{"compound": "rhombohedral PbPd3CsS2", "space_group": "#166", "method": "r2SCAN", "net magnetic moment [μB/atom]": 0.1}
{"compound": "cubic ordered Rb0.75K1.25S", "space_group": "#215", "method": "r2SCAN", "net magnetic moment [μB/atom]": 0.0}